Computed values

| compound | system | method | remark | transition level above valence band of amorphous In2O3 (+3/+2) [eV] |
|---|---|---|---|---|
| V_O complex with 2 N replacing 2 neighboring O, near the a-HfO2/a-In2O3 interface | depth in a-HfO2 = 2.0 Å, relative to interface 1 | TASK | one site in one model; includes a wider rearrangement of the stack; the same calculation in HSE06 missed its lab check | 1.17 |